compound, space group, functional, result
Ba3CaGe2O8, No. 164, r2SCAN, distance between the nearest germanium and oxygen atoms 1.72 Å; distance between the nearest calcium and oxygen atoms 2.29 Å; distance between the nearest barium and oxygen atoms 2.43 Å
cubic CaSiO3 perovskite, Pm-3m, r2SCAN, distance between the nearest silicon and oxygen atoms 1.79 Å; distance between the nearest calcium and oxygen atoms 2.52 Å
Cd3Te2Se, No. 9, r2SCAN+rVV10, distance between the nearest cadmium and selenium atoms 2.65 Å; distance between the nearest cadmium and tellurium atoms 2.81 Å
SrZnO2, No. 152, r2SCAN, distance between the nearest zinc and oxygen atoms 1.91 Å; distance between the nearest strontium and oxygen atoms 2.47 Å
MgB4, No. 62, r2SCAN, NN B–B separation 1.68 Å; distance between the nearest magnesium and boron atoms 2.36 Å
Ta2S, No. 57, r2SCAN, distance between the nearest tantalum and sulfur atoms 2.43 Å; NN Ta–Ta separation 2.81 Å
alpha-ZrNI, Pmmn, r2SCAN+rVV10, distance between the nearest zirconium and nitrogen atoms 2.14 Å; distance between the nearest zirconium and iodine atoms 2.97 Å
LiIrF6, No. 148, r2SCAN, distance between the nearest iridium and fluorine atoms 1.89 Å; distance between the nearest lithium and fluorine atoms 2.01 Å
rock salt NdTe, -, r2SCAN+rVV10, distance between the nearest neodymium and tellurium atoms 3.16 Å
LiAuF6, No. 148, r2SCAN, distance between the nearest gold and fluorine atoms 1.91 Å; distance between the nearest lithium and fluorine atoms 2.02 Å
ThCr2Si2-type BaPd2As2, I4/mmm, r2SCAN, distance between the nearest palladium and arsenic atoms 2.58 Å; distance between the nearest barium and palladium atoms 3.46 Å
Sr2CaMoO6, No. 225, r2SCAN, distance between the nearest molybdenum and oxygen atoms 1.91 Å; distance between the nearest calcium and oxygen atoms 2.22 Å; distance between the nearest strontium and oxygen atoms 2.92 Å
Li2Sn(OH)6·2H2O, P21/c, r2SCAN+rVV10, distance between the nearest oxygen and hydrogen atoms 0.98 Å; distance between the nearest lithium and oxygen atoms 1.93 Å; distance between the nearest tin and oxygen atoms 2.06 Å
spinel HgCr2S4, -, r2SCAN, distance between the nearest chromium and sulfur atoms 2.42 Å; distance between the nearest mercury and sulfur atoms 2.51 Å
Cu2Ge3O8, No. 12, r2SCAN, distance between the nearest germanium and oxygen atoms 1.83 Å; distance between the nearest copper and oxygen atoms 1.99 Å
α-Sr3(PO4)2, R-3m, r2SCAN, distance between the nearest phosphorus and oxygen atoms 1.53 Å; distance between the nearest strontium and oxygen atoms 2.44 Å